## L12 Fe3Ga, antiferromagnetic order between adjacent (111) planes
DFT (PBE) results
density: 8.199 g/cm^3
mean nearest-neighbour (NN) spacing: 2.523 angstrom

## Cd2STe [R-3m]
DFT (PBEsol) results
average volume per atom: 23.3 Å³ per atom

## PtCo3Ge2Si2 [Pm], pressure: 6 GPa
DFT (r2SCAN) results
remark: doubtful: the average over energy may be far from the value at the Fermi level itself, and can even change the other way
density of states N(E) averaged over approximately EF ± 0.2 eV: 0.328 states/eV per atom

## BC8 silicon
SCC-DFTB (tight binding) results
B0: 101 GPa
expt.: bulk modulus = 117 GPa (Si-III (bc8), pressure derivative fixed at 5, compression)

## PbZnTe2 [P-4m2]
PBE+D3(BJ) results
heat of formation: -0.18 eV atom⁻¹

## ZB gallium arsenide
RPBE+D3 results
theoretical E_gap: 0.36 eV
expt.: band gap = 1.35 eV (direct)

## ordered Sn0.5Ge0.5S2 [I-4]
DFT-LDA results
remark: doubtful: it relaxed to a cell whose proportions differ from the given one's by over 8%
average volume per atom: 23.8 Å³ per atom

## Mo2Ru3 [P-3m1]
DFT (PBEsol) results
average volume per atom: 14.2 Å³ per atom